First-principles data

According to HISS, Al on Hf's site next to a vacancy of O in monoclinic HfO2 (P21/c) (on the O site with 4 Hf neighbours at a mean 2.20 Å, net spin 1 μB at charge 0 and 0 μB at charge -1, in a metastable form at charge 0) (remark: this method missed its lab check) has an ε(0/-1) − Ev of 4.81 eV and an Ec − ε(0/-1) of 1.76 eV.

At the HSE06//r2SCAN+rVV10 level, the clean p(2×2)-reconstructed Ge(100) surface with asymmetric (buckled) dimers after uptake of 7.8 Cl atoms/nm² (1.28 nm² cell) (remark: a rebuilt layer, which a real surface needn't reach; r2SCAN+rVV10 missed its lab check on level shifts) shows an energy of the highest occupied electronic state in the slab's upper half, with the vacuum level at zero of -6.66 eV and a vacuum-referenced CBM projected on the upper half of the slab of -5.36 eV.

According to RPBE on r2SCAN geometries, Ni-site Sb (Sb_Ni) in NiSi₂ (Fm3̄m, cubic) (rich limits set by the pure elements or spontaneous vacancies, ignoring other compounds) (remark: not checked against measurements) has a heat of solution of bulk antimony at the Ni-rich limit of 5.07 eV and a heat of solution of bulk antimony at the Si-rich limit of 4.13 eV.

According to harmonic transition-state theory on RPBE//rev-vdW-DF2, the reaction Ni(PF₃)₄* → Ni(PF₃)₃* + PF₃* on the Al/Ni termination of NiAl(110) precovered by PF₃ at 1.8 per nm² (1.64 nm² cell) (remark: may be too fast, as any rise to the separated fragments isn't counted) has a base-10 logarithm of the reaction probability per incident gas molecule at 300 °C, if not blocked by the layer of -15.9.

According to optB88-vdW//rev-vdW-DF2, the reaction CH₄* → CH₃* + H* on Al-terminated D023-ZrAl₃(110) (remark: not checked against measurements) has a ΔE of reaction with adsorbates at infinite separation of 0.11 eV.

At the ωB97M-V/SMD//B3LYP-D4 with no outer waters level, the aqueous conversion of [NiCl(H2O)5]²⁺ (octahedral, doublet) to [NiCl(H2O)5]²⁺ (octahedral, quartet) (remark: not checked against measurements; spin-contaminated) shows a change in standard Gibbs free energy at 25 °C of 11.3 kJ mol⁻¹.

According to PBE0-D3(BJ)/SMD//B3LYP-D4 with 12 explicit outer waters, the aqueous equilibrium [In(H2PO4)2(H2O)4]⁺ + H2PO4⁻ ⇌ [In(H2PO4)3(H2O)3] + H2O (ligand, in any protonation state: phosphate) (remark: the same calculation in ωB97M-V/SMD missed its lab check; the method's mean absolute error on like measurements is 3.3 log units) has a log10 of the stability constant at 25 °C of -0.4.

According to PBEsol ΔSCF on r2SCAN geometries, a Ge–Sr defect pair (Ge_Zr–Sr_Zr) in monoclinic ZrO₂ (P2₁/c, monoclinic) (charge -2, atom: Sr with 7 O at 2.30 to 2.54 Å, part of the defect) (remark: such values missed their lab check, which had only other elements) has a Sr 3d BE shift referenced to the strontium-on-zirconium defect with charge -2 of 0.34 eV.